Computed values

* Pb2MnWO6 (space group C2/m), spins parallel: DFT-LDA total magnetic moment per atom 0.5 μB per atom
* ordered Ge0.875Si0.125 (space group P-4m2), uniaxial strain ε = +2% along [100]: PET-OMAD-S (machine-learned potential) strain-induced change in total energy 2.892 meV/atom, tension-positive uniaxial stress 2.018 GPa
* C28H26Si2 (space group P-1): TASK calculated bandgap 1.3 eV
* KNa2YCl6 (space group R3), (0001)-plane biaxial strain: +3%, cell clamped out of plane: hybrid DFT (HSE06) calculated bandgap 6.6 eV
* YPd2Al (space group P6_3/mmc), +1% isotropic strain within the (0001) plane: PET-OMAD-S (machine-learned potential) mean atomic volume 18 Å3/atom
* Cu2PtNiAl4 (space group Fmm2): MACE-MPA-0 (machine-learned potential) E_form -0.5 eV atom⁻¹
* CaBeZn2S4 (space group I-42m): DFT (r2SCAN) median optical transition energy 6.665 eV
* Hf2MnPt9 (space group P4/mmm): DFT (r2SCAN) E_form -1.0 eV atom⁻¹
* CH3SnNO (space group Pnma): r2SCAN+rVV10 E_form -0.2 eV atom⁻¹
* Zn3Cu2O5 (space group Immm): DFT (r2SCAN) E_form -0.9 eV atom⁻¹
* Ca2ScAgS4 (space group P2/m): MACE-MPA-0 (machine-learned potential) bulk modulus 61 GPa
* MoCl6 (space group P-31m): GW (G₀W₀@r2SCAN) calculated bandgap 2.6 eV
* Sr2Rh4NiBi3 (space group P-4m2): MACE-MPA-0 (machine-learned potential) E_form -0.3 eV atom⁻¹
* SnCuO2 (space group P2_1/m): DFT (PBEsol) mean atomic volume 13 Å3/atom
* alpha-nickel(II) molybdate (space group C2/m), +0.8% isotropic strain within the (001) plane: DFT (PBEsol) electron band mass 1.73 mₑ
* Nb2W7 (space group P-3m1): DFT-LDA (remark: doubtful: it includes the strain energy of another functional's geometry) E_form 0.0 eV atom⁻¹